DFT results

A (101)-oriented surface of vanadium(IV) oxide(R) (t<sub>film</sub> = 9.5 Å) was studied in HSE06, where its ionization potential equals 5.8 eV.
A (100)-oriented surface of BaCuBSe<sub>3</sub> (space group C2/m) (t<sub>film</sub> = 10.3 Å) was studied in HSE12s+SOC (remark: doubtful: the cells may differ in a second way, such as a distortion that only some of them made, so their differences needn't come from the stated change), where its ionization potential equals 4.4 eV.
A slab model of the (11-20) surface of ordered Mg<sub>0.5</sub>Hg<sub>0.5</sub>I (slab thickness of about 8 Å, indexed in the ordered cell, I atoms nearest the surface replaced with Cl) was studied in rVV10, where its ionization potential equals 5.4 eV.
A (101)-oriented surface of CaSnS<sub>2</sub> (space group P4/nmm) (t<sub>film</sub> = 7.6 Å) was studied in revTPSS, where its ionization potential equals 5.3 eV.
Within LDA, a slab model of the (100) surface of K<sub>2</sub>CdGeSe<sub>4</sub> (slab thickness of about 8 Å, indexed in the ordered cell, Se atoms nearest the surface replaced with Te) is found to have an ionization potential of 5.4 eV.
Within HISS, a slab model of the (110) surface of RbScO<sub>2</sub> (slab thickness of about 10 Å, indexed in the ordered cell, Rb atoms nearest the surface replaced with Na) is found to have an ionization potential of 6.3 eV.
Within r2SCAN, a (100)-oriented surface of Ba<sub>2</sub>InO<sub>3</sub>F (space group P4/nmm) (t<sub>film</sub> = 10.4 Å) is found to have an ionization potential of 4.2 eV.
Within HSE03, a (100)-oriented surface of Cs<sub>2</sub>RhF<sub>4</sub>Cl<sub>2</sub> (space group I4/mmm) (t<sub>film</sub> = 3.5 Å) is found to have an ionization potential of 7.1 eV.